Computed values

Calculations on Al8CaBa3O16 in P-31m with hybrid DFT (HSE06) yield a computed energy gap of 6.16 eV.

Calculations on Nb5HfSc6O24 in P-1 with hybrid DFT (HSE06) yield a computed energy gap of 4.79 eV.

With hybrid DFT (HSE06), we obtain for Cd6ZnS7HCl in Pmn21 a computed energy gap of 2.40 eV.

With an optimally tuned hybrid with spin-orbit coupling, we obtain for Mg2Cd3TeS4 in I-4m2 a computed energy gap of 2.32 eV.